r2SCAN with HSE06 band edges run on Ag2HgGeS4 (I-42m, No. 121), Sb-for-Ge substitution, in the growth that favours it most finished: charge-state +1 formation energy (E_F at the VB maximum) = -0.21 eV, charge-state 0 formation energy (E_F at the VB maximum) = 0.93 eV, charge-state -1 formation energy (E_F at the VB maximum) = 2.26 eV
r2SCAN+rVV10 with HSE06 band edges run on Cd2TeSe (I-42d), Li on Cd's site, in the growth that favours it most finished: charge-state +1 formation energy (E_F at the VB maximum) = 1.91 eV, charge-state 0 formation energy (E_F at the VB maximum) = 1.13 eV, charge-state -1 formation energy (E_F at the VB maximum) = 1.18 eV
r2SCAN with HSE06 band edges run on Zn2Ge2As3P (C2, No. 5), Sb-for-Ge substitution, in the growth that favours it most finished: charge-state +1 formation energy (E_F at the VB maximum) = 0.33 eV, charge-state 0 formation energy (E_F at the VB maximum) = 1.46 eV, charge-state -1 formation energy (E_F at the VB maximum) = 2.92 eV, charge-state -2 formation energy (E_F at the VB maximum) = 4.85 eV
r2SCAN with HSE06 band edges run on powellite (calcium molybdenum oxide), N-for-O substitution, in the growth that favours it most (remark: further charges may be stable) finished: charge-state +3 formation energy (E_F at the VB maximum) = -2.02 eV, charge-state +2 formation energy (E_F at the VB maximum) = -0.54 eV, charge-state +1 formation energy (E_F at the VB maximum) = 0.95 eV, charge-state 0 formation energy (E_F at the VB maximum) = 2.70 eV, charge-state -1 formation energy (E_F at the VB maximum) = 4.96 eV
r2SCAN+rVV10 with HSE06 band edges run on InGa2Sb3 (Cc, No. 9), O-for-Sb substitution, site 4a at 0.37 0.41 0.11, in the growth that favours it most finished: charge-state +1 formation energy (E_F at the VB maximum) = 2.22 eV, charge-state -1 formation energy (E_F at the VB maximum) = 2.56 eV, charge-state -2 formation energy (E_F at the VB maximum) = 3.94 eV, charge-state -3 formation energy (E_F at the VB maximum) = 4.70 eV
r2SCAN+rVV10 with HSE06 band edges run on PdGeO4 (C2/m), N on O's site, site 4i at 0.39 0 0.14, in equilibrium with the phases into which the crystal would decompose finished: charge-state +1 formation energy (E_F at the VB maximum) = 3.89 eV, charge-state 0 formation energy (E_F at the VB maximum) = 4.31 eV, charge-state -1 formation energy (E_F at the VB maximum) = 6.49 eV
r2SCAN with HSE06 band edges run on chalcopyrite zinc tin nitride (I-42d, No. 122), N antisite on the Sn site, in equilibrium with the phases into which the crystal would decompose finished: charge-state +1 formation energy (E_F at the VB maximum) = 5.34 eV
r2SCAN with HSE06 band edges run on strontium tungsten oxide (SrWO4) (P4/nbm, No. 125), La-for-Sr substitution, in the growth that favours it most (remark: further charges may be stable) finished: charge-state +1 formation energy (E_F at the VB maximum) = -3.63 eV, charge-state 0 formation energy (E_F at the VB maximum) = 0.61 eV
r2SCAN with HSE06 band edges run on laurite (ruthenium disulphide), Cl-for-S substitution, in the growth that favours it most finished: charge-state +1 formation energy (E_F at the VB maximum) = -0.04 eV, charge-state 0 formation energy (E_F at the VB maximum) = 1.39 eV
r2SCAN with HSE06 band edges run on Ca3Ge4 (P6_3/m, No. 176), P-for-Ge substitution, site 2d at 2/3 1/3 0.25, in the growth that favours it most finished: charge-state +1 formation energy (E_F at the VB maximum) = 0.32 eV, charge-state 0 formation energy (E_F at the VB maximum) = 0.87 eV
r2SCAN+rVV10 with HSE06 band edges run on Cd4SeS3 (R3m), interstitial H, in the growth that favours it most (remark: further charges may be stable) finished: charge-state +1 formation energy (E_F at the VB maximum) = 0.48 eV, charge-state -1 formation energy (E_F at the VB maximum) = 3.68 eV
r2SCAN with HSE06 band edges run on CuMg2AlSe4 (I-42m), Cu vacancy, in the growth that favours it most (remark: further charges may be stable) finished: charge-state 0 formation energy (E_F at the VB maximum) = 0.83 eV, charge-state -1 formation energy (E_F at the VB maximum) = 1.32 eV
r2SCAN with HSE06 band edges run on Rb2NaAl6F21 (C2), Mg on Al's site, site 4c at 0.19 0.72 0.31, in the growth that favours it most (remark: further charges may be stable; By its imaginary polar vibration the perfect crystal would distort at 0 K, and these numbers are for the undistorted form) finished: charge-state 0 formation energy (E_F at the VB maximum) = 0.27 eV, charge-state -1 formation energy (E_F at the VB maximum) = 3.81 eV
r2SCAN with HSE06 band edges run on luzonite-type In0.25Ga0.75N, Sn-for-In substitution, in equilibrium with the phases into which the crystal would decompose (remark: further charges may be stable) finished: charge-state +1 formation energy (E_F at the VB maximum) = -1.63 eV, charge-state 0 formation energy (E_F at the VB maximum) = 0.50 eV
r2SCAN+rVV10 with HSE06 band edges run on Zn3BeTe4 (P-43m, No. 215), Te antisite on the Zn site, in the growth that favours it most finished: charge-state +3 formation energy (E_F at the VB maximum) = 2.23 eV, charge-state +2 formation energy (E_F at the VB maximum) = 1.29 eV, charge-state +1 formation energy (E_F at the VB maximum) = 1.52 eV, charge-state 0 formation energy (E_F at the VB maximum) = 2.08 eV, charge-state -1 formation energy (E_F at the VB maximum) = 3.55 eV, charge-state -2 formation energy (E_F at the VB maximum) = 5.04 eV
r2SCAN with HSE06 band edges run on chalcopyrite copper indium selenide, In antisite on the Cu site, in the growth that favours it most (remark: further charges may be stable) finished: charge-state +2 formation energy (E_F at the VB maximum) = -0.50 eV, charge-state +1 formation energy (E_F at the VB maximum) = 0.24 eV, charge-state 0 formation energy (E_F at the VB maximum) = 0.99 eV